Calculated properties

We ran PBEsol on a (001)-oriented film of Nb2 Ru1 (thickness of about 10 Å, with substitution of the outermost Nb by Al) and found that its average nearest-neighbor distance ⟨d_NN⟩ is 2.642 Å, its height difference Δz between the highest and lowest atoms is 7.441 Å and its d_NN between a substituted site and the rest of the film is 2.590 Å.

When a tetragonal Mo4 Rh1 V5(101) slab (space group P4/mmm) (11.9 Å thick film) is calculated with r²SCAN, the average nearest-neighbor distance ⟨d_NN⟩ is 2.527 Å, the vertical distance between the film's topmost and bottommost nuclei is 10.99 Å and the minimum nearest-neighbour distance is 2.363 Å.